DFT results

With GGA-PBEsol, we obtain for Al4Cu5 (I4/mmm) (remark: without LO-TO splitting) a highest optical phonon frequency at Γ of 325 1/cm. With SevenNet-0 (machine-learned potential), we obtain for YNbN2 (Pnma) (remark: without LO-TO splitting) a highest optical phonon frequency at Γ of 509 1/cm. With GGA-PBEsol, we obtain for Fe11Si (Cmmm) (remark: without LO-TO splitting) a highest optical phonon frequency at Γ of 362 1/cm. Calculations on SnPtO4 (Cmmm) with GGA-PBEsol (remark: without LO-TO splitting) yield a highest optical phonon frequency at Γ of 768 1/cm. With MACE-MPA-0 (machine-learned potential), we obtain for BiCaS2Br (C2/m) (remark: without LO-TO splitting) a highest optical phonon frequency at Γ of 305 1/cm. Calculations on CaCu8As4 (I4/m) with GGA-PBEsol (remark: without LO-TO splitting) yield a highest optical phonon frequency at Γ of 251 1/cm. Calculations on Pb2HgBr4 (C2/m) with GGA-PBEsol (remark: without LO-TO splitting) yield a highest optical phonon frequency at Γ of 123 1/cm. Calculations on SnZrS3Se (Pmn21) with PET-OMat-S+D3(BJ) (machine-learned potential) (remark: without LO-TO splitting) yield a highest optical phonon frequency at Γ of 332 1/cm.